DFT results

ErGaO$_3$ in P6$_3$cm
functional: r2SCAN meta-GGA
ΔE$_f$: -3.04 eV/atom

SrSi$_4$O$_9$ in C2
functional: r2SCAN meta-GGA
ΔE$_f$: -3.07 eV/atom

ZnZrN$_2$ in R$\bar{3}$m
functional: HSE06 hybrid DFT
ΔE$_f$: -0.93 eV/atom

Ti7Al13 in Pmmm
functional: r2SCAN meta-GGA
ΔE$_f$: -0.46 eV/atom

Sr$_4$SnTeSe in I2$_1$2$_1$2$_1$
functional: r²SCAN+rVV10
ΔE$_f$: -1.50 eV/atom

Zr$_5$TiO$_{12}$ in Pc
functional: r²SCAN+rVV10
ΔE$_f$: -3.72 eV/atom

Ba2Sr4Y3W6N18 in Immm
functional: r2SCAN meta-GGA
ΔE$_f$: -1.19 eV/atom

La$_4$CrHfRu$_2$O$_{12}$ in P2$_1$/c
functional: r2SCAN meta-GGA
ΔE$_f$: -2.94 eV/atom